With DFT-HSE06, we obtain for YVSbO6 (Cc) a calculated E_gap of 2.85 eV. Calculations on La3Ni8Al (R3m) with DFT-r2SCAN yield a calculated E_gap of 0.00 eV. With DFT-HSE06, we obtain for CsMnP4O12 (P2_1) a calculated E_gap of 3.58 eV. Calculations on LaPt2Sb (Pnma) with DFT-HSE06 yield a calculated E_gap of 0.00 eV.